crystal	symmetry	system	theory	computed VBM–CBM gap [eV]	experiment
K2MnCl4Br2	I4/mmm	uniaxial strain ε = +1.2% along [001]	GW (G₀W₀@r²SCAN)	2.77	-
V3S3Se2Te	P3m1	-	rev-vdW-DF2	0.00	-
AuC6F5	Cmcm	-	LC-ωPBE	7.51	-
NaHgF3	R3c	-	HSE06	3.31	-
Pb2Hf2ZrO8	C2/m	external pressure of 10 GPa	HSE06	4.39	-
PuIr3B2	P6/mmm	(0001) in-plane biaxial strain of +0.8%	r²SCAN+SOC	0.00	-
Mg6MnO8	Fm-3m	uniaxial strain ε = -0.5% along [001]	PBEsol	2.20	-
ordered Sr2PCl0.5I0.5	R-3m	lattice parameters set to Ca4P2ClI values	r2SCAN	1.31	-
Ag7Ni2	I4/mmm	initial structure: I4/mmm	WC	0.00	-
HRhS2	Pmn2_1	(010) in-plane biaxial strain of +1.6%	HSE06+D3	1.42	-
BiTlF6	Fm-3m	uniaxial strain ε = +1.2% along [001]	HLE17	2.98	-
BaF2	P63/mmc	at 4 GPa	LDA	5.64	BaF2 (cubic fluorite, Fm-3m) at ambient pressure: band gap = 11.0 eV
C7H3F2P	P2_1/m	-	GW (G₀W₀@r²SCAN)	4.80	-
NiTa2H12	P-1	-	r²SCAN+rVV10	0.00	-
C14H4S12	P-1	-	HSE06+D3(BJ)	2.00	-
bismuth niobate	I4_1/a	lattice parameters set to BiVO4 values	PBEsol	2.69	unstrained BiNbO4 (phase not stated): band gap = 2.6 eV
silicon diselenide	Pa-3	-	MGGAC	0.00	SiSe2 (phase not stated): band gap = 2.4 eV
LiAg2TaSe4	I-4	uniaxial strain ε = -1.5% along [100]	SG4	1.06	-
Ir2As3N	P21	on the lattice of Ir2P3N	SG4	0.18	-
barium zincate	P3_121	uniaxial strain ε = +2% along [0001]	GLLB-SC	4.69	-
SnSi8C	R3m	uniaxial strain ε = -0.8% along [11-20]	HSE06	0.00	-
TiSiC2	R3m	-	HSE06	2.10	-
Hf2SnS3Se3	P3m1	-	r²SCAN+rVV10	0.52	-
C4H10F4SiS2	P2_1/c	-	SCAN0	7.68	-
barium carbonate	R32	-	vdW-DF-cx	4.49	-
CuAgSc2S3Te	Cm	lattice parameters set to CuAgAl2S3Te values	MS2	0.89	-
CaHfSiGeO7	P1	-	HSE06	6.41	-
ZrTaRu2	P4/mmm	-	HSE06	0.00	-
Sn5Si2C7	R3m	-	r²SCAN+rVV10	0.00	-
Sr2PtAl	R3m	-	r2SCAN	0.00	-
ordered Cs0.5K1.5S	P-4m2	-	HSE06	2.91	-
Pt2Al3	P63/mmc	-	HSE06	0.00	-